DFT results

PBEsol run on Ru₃TbB₂ (space group P6/mmm) finished: DOS near E_F (about ±0.4 eV) = 1.303 states/eV per atom, spin polarisation of the electronic states near the Fermi level = -48.48 %, largest single-site spin moment (m_max) = 5.974 μ_B